First-principles data

## HfS2 (P-3m1) with P on 5.56% of the S sites (1.7×10²¹ cm⁻³), layered bulk crystal, periodic neutral dopants, pristine r2SCAN+rVV10 cell, no SOC
LAK on r2SCAN+rVV10 geometries results
remark: the same calculation in HSE06 missed its lab check
optical effective mass along c of the undoped host in the rigid-band approximation at the same hole concentration: 0.611 m0
optical effective mass in the plane normal to c of the pure host with the Fermi level rigidly shifted to give the same hole density: 1.26 m0

## Al-doped wurtzite CdSe (P6₃mc) with 6.25% of the Cd sites replaced by Al (1.1×10²¹ cm⁻³), periodic dopant array, charge state q = 0, cell fixed to the undoped r2SCAN+rVV10 lattice, no SOC
LAK on r2SCAN geometries results
remark: the same calculation in HSE06 missed its lab check
Drude effective mass in the c direction of the dopant-free host with the same number of electrons in rigid bands: 0.451 m0
optical effective mass perpendicular to the c axis (undoped host, rigid bands, same electron concentration): 0.482 m0